Calculated properties

Task: estimate the r2SCAN on HSE06 geometries result for an interstitial C atom adjacent to Au at a substitutional site in Si (charge -2, spin 1/2, about Cs symmetry, nucleus: Si with 4 Si at 2.33 to 2.37 Å, 3.29 Å from the atom with the most spin, mean of 2 alike) (remark: another electronic state than HSE06's).
Answer: Voronoi spin population of the atom 0.027 electrons